DFT results

Task: estimate the r²SCAN result for AlIr4(110) surface (I4/m, no. 87) (8.5 Å thick).
Answer: density of states within about 0.2 eV of the Fermi level 0.626 states/eV per atom

Q: What does GGA-PBEsol give for Cu2Ag2Co3(11-20) surface (R3m, no. 160) (3.9 Å thick)?
A: The surface energy is 1.75 J/m².

Task: estimate the HSE12s result for the (100) surface of RhPt8Pd2 (C2/m) (13.6 Å film).
Answer: calculated band gap 0.00 eV

Task: estimate the GGA-PBEsol result for BiSr4Cs2SbO10 (C2/m, no. 12).
Answer: bulk modulus 90 GPa

Q: What does r²SCAN give for Au4Pd3Y(010) surface (Immm, no. 71) (10.3 Å thick)?
A: The mean distance to the nearest neighbour is 2.837 Å, the distance between the film's outermost nuclei is 8.494 Å and the shortest distance between two atoms is 2.786 Å.

Task: estimate the r²SCAN result for a neutral missing Ti atom (site 2 of 2) in Ti2PbSrO6 (C2/m, no. 12) (relative to the pure elements, supercell of 40 atoms).
Answer: formation energy 11.74 eV

Task: estimate the SOGGA result for Al2BaSi2 (I4/mmm, no. 139).
Answer: density of states within about 0.2 eV of the Fermi level 0.254 states/eV per atom

Task: estimate the rev-vdW-DF2 result for AlZnYLa (F-43m, no. 216).
Answer: density of states within about 0.4 eV of the Fermi level 0.765 states/eV per atom

Q: What does r²SCAN give for the (110) surface of Hf2FeCu (Fm-3m) (8.9 Å film)?
A: The magnetic moment is 0.06 μB per atom.

Q: What does r²SCAN give for a Pd-on-Cu substitution in stannite ZnCu2GeSe4 (1-in-8 replacement)?
A: The lattice constant a is 5.573 Å, the lattice constant c is 11.32 Å, the mean distance from the doped site to its 4 nearest neighbours is 2.473 Å and the change in volume per atom is 0.837 %.

Q: What does r²SCAN give for the (100) surface of Cu2AlTeSe2 (Cmc21) (11.8 Å film)?
A: The density of states within about 0.2 eV of the Fermi level is 0.641 states/eV per atom.

Task: estimate the PET-OMat-S+D3(BJ) (machine-learned potential) result for Al2In3P3Sb2(11-20) surface (R3m, no. 160) (6.3 Å thick).
Answer: surface energy 0.70 J/m²

Task: estimate the PBEsol+DMFT result for RuMgO4(001) surface (P2_1/c, no. 14) (5.0 Å thick).
Answer: largest lasting moment of a d shell in the paramagnet 1.243 μB and largest instantaneous moment of a d shell 1.960 μB

Task: estimate the HISS result for Zr4SiC2 (Cmcm, no. 63).
Answer: density of states within about 0.4 eV of the Fermi level 0.339 states/eV per atom

Task: estimate the B3PW91 result for neutral antisite Co on the Sb sublattice in CoSb2O6 (P-31m, no. 162) (supercell of 27 atoms) (remark: not the ground state).
Answer: calculated gap between filled and empty levels 0.000 eV, net spin moment of the cell 11 μB and largest spin moment on one atom 2.862 μB

Q: What does r2SCAN+rVV10 give for CoTeMoO6 (P21212) (remark: not the ground state)?
A: The formation energy is -1.60 eV per atom.

Q: What does optB88-vdW give for a freestanding sheet of Pt2ZrSe4Te2 (Cm, no. 8) (2-layer-thick film)?
A: The density of states within about 0.2 eV of the Fermi level is 0.176 states/eV per atom.

Q: What does HSE give for Pd2La2SiAs(11-20) surface (P-6m2, no. 187) (6.4 Å thick) (remark: doubtful: it includes the strain energy of another functional's geometry)?
A: The surface energy is 1.28 J/m².

Q: What does r²SCAN give for Bi3Te2Se2(110) surface (C2/m, no. 12) (4.2 Å thick)?
A: The work function is 4.59 eV.

Q: What does r²SCAN give for a neutral missing Si atom (site 3 of 4) in Ge3Si (Pm, no. 6) (supercell of 64 atoms)?
A: The mean outward shift of the defect site's first shell of neighbours is -0.538 Å and the largest shift of a host atom is 2.048 Å.

Task: estimate the MACE-MPA-0 (machine-learned potential) result for Ir substituting for Si in Ni3Si (Pm-3m) (1 in 8).
Answer: substitution energy 2.28 eV

Task: estimate the HSE result for a Hf-on-Ti substitution in W4TaTi (Cmmm, no. 65) (1-in-6 replacement).
Answer: density of states within about 0.4 eV of the Fermi level 0.580 states/eV per atom

Q: What does PET-OMat-S (machine-learned potential) give for As substituting for P (site 2 of 2) in Ga3Al2P3Sb2 (Cm) (1 in 9)?
A: The substitution energy is 0.16 eV.

Q: What does r²SCAN give for InZnSc (P6_3mc, no. 186)?
A: The density of states within about 0.4 eV of the Fermi level is 0.277 states/eV per atom.